HSE06 (partly with r2SCAN force constants) + T-matrix and Boltzmann transport predicts that interstitial hydrogen in zincblende GeSi (F-43m) (ordered host, 1×10²⁰ defects per cm³ in charge state +1, excluding free-carrier scattering) (remark: the same calculation in r2SCAN missed its lab check on dopants that give free carriers; the real, disordered material conducts heat much less well; rough, as an atom is too loosely held to be harmonic) has a lattice thermal conductivity κL at 200 K of 127 W m⁻¹ K⁻¹, a lattice thermal conductivity κL at 400 K of 67.1 W m⁻¹ K⁻¹ and a lattice thermal conductivity κL at 600 K of 47.1 W m⁻¹ K⁻¹.
r2SCAN+rVV10 gives the reaction Hf(NMe2)4 → C8H23HfN4* + H* (by C-H scission; Hf(NMe2)4 = tetrakis(dimethylamido)hafnium) at a full inhibitor layer of trimethoxy(propyl)silane (bound by Si(nPr)(OMe)3 → SiC5H13O2* + CH2O* + ½ H2; 2.0 per nm²) on clean tungsten (110) surface (supercell area of 1.48 nm²) (remark: not checked against measurements; an unconfirmed saddle; the inhibitors move aside, over an unknown barrier) an apparent activation energy relative to the separated reactants of 0.51 eV, an energy barrier with respect to the adsorbed state of 1.41 eV and a ΔETS = ETS(with inhibitor) − ETS(without inhibitor), best site on each surface of 4.13 eV.